First-principles data

| compound | symmetry | system | functional | remark | result |
|---|---|---|---|---|---|
| MnCo2In3 | P4/mmm, #123 | - | r2SCAN meta-GGA | - | net magnetization 0.91 μB/atom |
| Hg2Zn4SeTe5 | P3m1, #156 | - | r2SCAN meta-GGA | - | volume per atom 29.8 Å³/atom |
| 2H-TaS2 | P63/mmc | +3% uniaxial strain along [11-20], other dimensions held | HSE06+D3(BJ) | - | lowest zone-centre optic mode frequency (negative when imaginary) 32.46 cm-1 |
| SrTe | P63/mmc | - | DFT (PBEsol) | - | formation enthalpy -1.68 eV atom⁻¹ |
| Co6Zn3Si2Ge | Cmmm, #65 | biaxially strained by -1% in the (001) plane | r2SCAN meta-GGA | without LO-TO splitting | maximum zone-center phonon frequency (no LO-TO splitting) 385 cm-1 |
| Sr2Ag | I4/mmm | - | r2SCAN meta-GGA | - | ρλ along the c-axis 17.73 10⁻¹⁶ Ω m² |
| RbCs2TeF | P4/mmm | - | DD-r²SCANH | - | calculated band-gap energy 3.62 eV |
| K2PtS2 | Immm | - | DFT (PBEsol) | - | static k value 9.3 |
| CdSn4S2Se3 | R3m, #160 | - | HSE06 hybrid DFT | - | calculated band-gap energy 0.96 eV |
| AgZn2InS4 | I-42m, #121 | - | r2SCAN meta-GGA | doubtful | κl,avg (300 K) 3.963 W/mK; lattice contribution to the thermal conductivity normal to the c axis at room temperature 4.021 W/mK; mean phonon thermal conductivity κph at room temperature, excluding phonon-isotope scattering 4.014 W/mK |
| NaCdClBr2 | P21/m | - | r²SCAN+D3(BJ)-ATM | - | lowest zone-centre optic mode frequency (negative when imaginary) 43.89 cm-1; average ε∞ 3.203; direction-averaged n(0) 1.790 |
| La2Ni3Si | P-6m2 | - | SevenNet-l3i5 (machine-learned potential) | - | VRH shear modulus G 18.12 GPa; VRH Young's modulus 50.95 GPa; C11 136.3 GPa; C12 97.45 GPa; C13 74.70 GPa; C33 90.14 GPa |
| NbMo5PtAg | Pmm2, #25 | - | HSE06 hybrid DFT | - | calculated band-gap energy 0.00 eV |
| SbSeCl | C2/m, #12 | biaxially strained by +3% in the (100) plane | rVV10 | - | ΔE vs. the undeformed cell 6.414 meV/atom; average in-plane normal stress (+ tensile, − compressive) 1.171 GPa |
| In3N2P | P3m1, #156 | uniaxial strain ε = +2% along [11-20] | SevenNet-0 (machine-learned potential) | without LO-TO splitting | maximum zone-center phonon frequency (no LO-TO splitting) 476 cm-1 |
| ordered Ba0.5Sr0.5 | Cmmm, #65 | - | DFT (PBEsol) | without LO-TO splitting | maximum zone-center phonon frequency (no LO-TO splitting) 91 cm-1 |